We ran r2SCAN+D3(BJ) on triclinic C8H6N2O2Te4 in #2 and found that its formation energy is 0.0 eV/atom.
When monoclinic Ta2InSe2S2 in #9 (Cc atomic arrangement with 57% mixed pairs) is calculated with DFT (PBEsol), the formation energy is -0.9 eV/atom.
We ran MACE-MPA-0 (machine-learned potential) on orthorhombic MoOs3 in #59 and found that its formation energy is -0.1 eV/atom.
When PtAl in R-3m is calculated with r2SCAN-L (remark: doubtful: it includes the strain energy of another functional's geometry), the formation energy is -0.8 eV/atom. In the lab, PtAl (P213) shows a formation enthalpy of -47.95 kcal/mol (298 K).